crystal & case & theory & remark & result \\
\hline
In-Zn-O in the amorphous phase (In:Zn at. ratio 1:3) & Zn atom (bonded to 4 O; 3.06 Å from the defect) at an O vacancy (charge +2; the missing O was bonded to 1 In and 3 Zn; nearest metals In at 2.1 Å, Zn at 2.3 Å, Zn at 2.7 Å, Zn at 3.1 Å and Zn at 3.2 Å) & r2SCAN & not checked against measurements; a learned potential made the glass; without the cell's charged background, about 0.2 eV higher per unit of positive charge; with the core hole its sign may differ & initial-state Zn 1s core-level binding energy shift relative to the Zn average in the defect-free film 0.33 eV; initial-state Zn 1s core-level shift (CLS) from the same atom's binding energy in the pristine structure 0.16 eV \\
amorphous In-Ga-Zn-O (In:Ga:Zn = 1:1:2) & Zn atom (bonded to 5 O; 2.83 Å from the defect) at interstitial H (charge +1; as a hydroxyl; nearest metals In at 2.5 Å, In at 2.6 Å, Zn at 2.7 Å, In at 2.8 Å and Zn at 2.8 Å) & r2SCAN & not checked against measurements; a learned potential made the glass; without the cell's charged background, about 0.2 eV higher per unit of positive charge; with the core hole its sign may differ & initial-state Zn 1s core-level binding energy shift relative to the Zn average in the defect-free film 0.03 eV; initial-state Zn 1s core-level shift (CLS) from the same atom's binding energy in the pristine structure 0.23 eV \\
a-InGaZnO$_{4}$ model prepared by cooling at 3 K/ps & Zn atom (bonded to 4 O; 3.38 Å from the defect) at interstitial H (charge -1; as a hydroxyl; nearest metals Zn at 2.2 Å, In at 2.6 Å, Ga at 2.6 Å, In at 2.7 Å and In at 2.8 Å) & r2SCAN & not checked against measurements; a learned potential made the glass; metals trap two of the electrons, and in HSE06 such forms are almost never as stable as charge +1; includes a lasting rearrangement of the glass; without the cell's charged background, about 0.2 eV higher per unit of positive charge; with the core hole its sign may differ & initial-state Zn 1s core-level binding energy shift relative to the Zn average in the defect-free film 0.20 eV; initial-state Zn 1s core-level shift (CLS) from the same atom's binding energy in the pristine structure 0.18 eV \\
amorphous In-Ga-Zn-O (In:Ga:Zn = 2:1:2) & Zn atom (bonded to 4 O; 3.78 Å from the defect) at an O vacancy (charge 0; the missing O was bonded to 2 Ga and 1 Zn; nearest metals Ga at 1.4 Å, Ga at 1.7 Å, Zn at 2.0 Å, Zn at 3.0 Å and In at 3.2 Å) & r2SCAN & not checked against measurements; a learned potential made the glass; with the core hole its sign may differ & initial-state Zn 1s core-level binding energy shift relative to the Zn average in the defect-free film 0.11 eV; initial-state Zn 1s core-level shift (CLS) from the same atom's binding energy in the pristine structure 0.01 eV \\
Ga-Zn-O in the amorphous phase (Ga:Zn at. ratio 1:5) & Zn atom (neighbours O at 1.95, 1.96, 2.06, 2.12 and 2.31 Å; nearest metal Zn at 2.87 Å), quenched structure 2, no defects & r2SCAN & not checked against measurements; a learned potential made the glass & initial-state Zn 1s core-level binding energy shift relative to the Zn average in the defect-free film -0.17 eV \\
amorphous In-Ga-Zn oxide (In:Ga:Zn = 3:1:1) & Zn atom (neighbours O at 1.91, 1.94 and 2.01 Å; H at 1.70 Å; nearest metal Zn at 2.97 Å; 1.7 Å from the defect) at interstitial H (charge -1; as H on metal; nearest metals Zn at 1.7 Å, In at 1.9 Å, Zn at 2.3 Å, In at 2.7 Å and In at 3.3 Å) & r2SCAN & not checked against measurements; a learned potential made the glass; usually not the lowest form at this charge; includes a lasting rearrangement of the glass; without the cell's charged background, about 0.2 eV higher per unit of positive charge; with the core hole its sign may differ & initial-state Zn 1s core-level binding energy shift relative to the Zn average in the defect-free film 0.24 eV; initial-state Zn 1s core-level shift (CLS) from the same atom's binding energy in the pristine structure -0.18 eV \\
amorphous In-Zn oxide (In:Zn = 2:1) & Zn atom (bonded to 4 O; 3.72 Å from the defect) at an O vacancy holding one H (charge -1; as H on metal; the missing O was bonded to 3 In and 1 Zn; nearest metals In at 1.8 Å, In at 2.0 Å, Zn at 2.1 Å, In at 3.2 Å and In at 3.4 Å) & r2SCAN & not checked against measurements; a learned potential made the glass; it may ionize in a larger cell; metals trap two of the electrons, and in HSE06 such forms are almost never as stable as charge +1; includes a lasting rearrangement of the glass; without the cell's charged background, about 0.2 eV higher per unit of positive charge; with the core hole its sign may differ & initial-state Zn 1s core-level binding energy shift relative to the Zn average in the defect-free film 0.26 eV; initial-state Zn 1s core-level shift (CLS) from the same atom's binding energy in the pristine structure -0.01 eV \\
amorphous In-Ga-Zn-O (In:Ga:Zn = 2:2:1) & Zn atom (neighbours O at 1.88, 2.01 and 2.14 Å; H at 1.61 Å; nearest metal In at 3.27 Å; 1.61 Å from the defect) at interstitial H (charge -1; as H on metal; nearest metals Zn at 1.6 Å, In at 2.1 Å, Ga at 2.7 Å, In at 2.8 Å and In at 3.3 Å) & r2SCAN & not checked against measurements; a learned potential made the glass; usually not the lowest form at this charge; includes a lasting rearrangement of the glass; without the cell's charged background, about 0.2 eV higher per unit of positive charge; with the core hole its sign may differ & initial-state Zn 1s core-level binding energy shift relative to the Zn average in the defect-free film 0.28 eV; initial-state Zn 1s core-level shift (CLS) from the same atom's binding energy in the pristine structure 0.41 eV \\
amorphous In-Ga-Zn-O (In:Ga:Zn = 2:1:1) & Zn atom (bonded to 4 O; 3.45 Å from the defect) at interstitial H (charge -1; as H on metal; nearest metals In at 1.8 Å, Ga at 2.4 Å, In at 2.6 Å, In at 3.2 Å and Zn at 3.4 Å) & r2SCAN & not checked against measurements; a learned potential made the glass; usually not the lowest form at this charge; includes a lasting rearrangement of the glass; without the cell's charged background, about 0.2 eV higher per unit of positive charge; with the core hole its sign may differ & initial-state Zn 1s core-level binding energy shift relative to the Zn average in the defect-free film 0.05 eV; initial-state Zn 1s core-level shift (CLS) from the same atom's binding energy in the pristine structure -0.03 eV \\
amorphous In-Ga-Zn-O (In:Ga:Zn = 1:3:6) & Zn atom (with a share of the trapped electrons; neighbours O at 1.91 and 1.97 Å; nearest metal In at 2.61 Å; 3.76 Å from the defect) at interstitial H (charge -1; as a hydroxyl; nearest metals Zn at 2.4 Å, Zn at 2.4 Å, Zn at 2.6 Å, Ga at 2.7 Å and Ga at 2.8 Å) & r2SCAN & not checked against measurements; a learned potential made the glass; metals trap two of the electrons, and in HSE06 such forms are almost never as stable as charge +1; includes a lasting rearrangement of the glass; without the cell's charged background, about 0.2 eV higher per unit of positive charge; with the core hole its sign may differ & initial-state Zn 1s core-level binding energy shift relative to the Zn average in the defect-free film 1.25 eV; initial-state Zn 1s core-level shift (CLS) from the same atom's binding energy in the pristine structure 0.60 eV \\
Ga-Zn-O in the amorphous phase (Ga:Zn at. ratio 1:1) & Zn atom (bonded to 4 O; 3.60 Å from the defect) at an O vacancy holding one H (charge -1; as H on metal; the missing O was bonded to 2 Ga and 2 Zn; nearest metals Ga at 1.5 Å, Ga at 1.6 Å, Zn at 1.9 Å, Zn at 2.4 Å and Zn at 2.9 Å) & r2SCAN & not checked against measurements; a learned potential made the glass; metals trap two of the electrons, and in HSE06 such forms are almost never as stable as charge +1; without the cell's charged background, about 0.2 eV higher per unit of positive charge; with the core hole its sign may differ & initial-state Zn 1s core-level binding energy shift relative to the Zn average in the defect-free film 0.00 eV; initial-state Zn 1s core-level shift (CLS) from the same atom's binding energy in the pristine structure 0.01 eV \\
amorphous In-Ga-Zn-O (In:Ga:Zn = 5:1:6) & Zn atom (bonded to 4 O; 3.98 Å from the defect) at interstitial H (charge +1; as a hydroxyl; nearest metals Zn at 2.5 Å, Zn at 2.6 Å, In at 2.7 Å, In at 3.0 Å and Zn at 3.3 Å) & r2SCAN & not checked against measurements; a learned potential made the glass; without the cell's charged background, about 0.2 eV higher per unit of positive charge; with the core hole its sign may differ & initial-state Zn 1s core-level binding energy shift relative to the Zn average in the defect-free film -0.13 eV; initial-state Zn 1s core-level shift (CLS) from the same atom's binding energy in the pristine structure 0.08 eV \\
In-Zn-O in the amorphous phase (In:Zn at. ratio 1:1) & Zn atom (bonded to 5 O; 2.11 Å from the defect) at an O vacancy (charge +2; the missing O was bonded to 3 In and 1 Zn; nearest metals Zn at 2.1 Å, In at 2.2 Å, In at 2.5 Å, In at 2.7 Å and Zn at 3.4 Å) & r2SCAN & not checked against measurements; a learned potential made the glass; without the cell's charged background, about 0.2 eV higher per unit of positive charge; with the core hole its sign may differ & initial-state Zn 1s core-level binding energy shift relative to the Zn average in the defect-free film -0.04 eV; initial-state Zn 1s core-level shift (CLS) from the same atom's binding energy in the pristine structure 0.19 eV \\
amorphous Ga-Zn oxide (Ga:Zn = 1:2) & Zn atom (bonded to 3 O and 1 H; to 4 O without the defect; 1.69 Å from the defect) at an O vacancy holding one H (charge -1; as H on metal; the missing O was bonded to 4 Zn; nearest metals Zn at 1.6 Å, Zn at 1.8 Å, Zn at 1.9 Å, Zn at 2.1 Å and Zn at 2.9 Å) & r2SCAN & not checked against measurements; a learned potential made the glass; it may ionize in a larger cell; metals trap two of the electrons, and in HSE06 such forms are almost never as stable as charge +1; without the cell's charged background, about 0.2 eV higher per unit of positive charge; with the core hole its sign may differ & initial-state Zn 1s core-level binding energy shift relative to the Zn average in the defect-free film 0.28 eV; initial-state Zn 1s core-level shift (CLS) from the same atom's binding energy in the pristine structure 0.38 eV \\
amorphous In-Ga-Zn oxide (In:Ga:Zn = 1:3:2) & Zn atom (bonded to 4 O; 2.56 Å from the defect) at interstitial H (charge +1; as a hydroxyl; nearest metals Ga at 2.5 Å, Zn at 2.6 Å, Zn at 2.6 Å, Zn at 2.7 Å and Zn at 2.7 Å) & r2SCAN & not checked against measurements; a learned potential made the glass; without the cell's charged background, about 0.2 eV higher per unit of positive charge; with the core hole its sign may differ & initial-state Zn 1s core-level binding energy shift relative to the Zn average in the defect-free film 0.41 eV; initial-state Zn 1s core-level shift (CLS) from the same atom's binding energy in the pristine structure 0.41 eV \\
amorphous In-Zn oxide (In:Zn = 1:5) & Zn atom (bonded to 4 O; 3.44 Å from the defect) at an O vacancy holding one H (charge -1; as H on metal; the missing O was bonded to 4 Zn; nearest metals Zn at 1.8 Å, Zn at 1.9 Å, Zn at 2.2 Å, Zn at 2.8 Å and Zn at 3.4 Å) & r2SCAN & not checked against measurements; a learned potential made the glass; it may ionize in a larger cell; metals trap two of the electrons, and in HSE06 such forms are almost never as stable as charge +1; without the cell's charged background, about 0.2 eV higher per unit of positive charge; with the core hole its sign may differ & initial-state Zn 1s core-level binding energy shift relative to the Zn average in the defect-free film -0.05 eV; initial-state Zn 1s core-level shift (CLS) from the same atom's binding energy in the pristine structure 0.07 eV \\
amorphous In-Ga-Zn-O (In:Ga:Zn = 4:2:3) & Zn atom (bonded to 4 O; to 5 O without the defect; 2.27 Å from the defect) at an O vacancy (charge 0; the missing O was bonded to 3 In and 1 Zn; nearest metals In at 1.9 Å, In at 2.2 Å, Zn at 2.3 Å, In at 2.3 Å and Zn at 3.2 Å) & r2SCAN & not checked against measurements; a learned potential made the glass; it may ionize in a larger cell; with the core hole its sign may differ & initial-state Zn 1s core-level binding energy shift relative to the Zn average in the defect-free film -0.05 eV; initial-state Zn 1s core-level shift (CLS) from the same atom's binding energy in the pristine structure 0.48 eV \\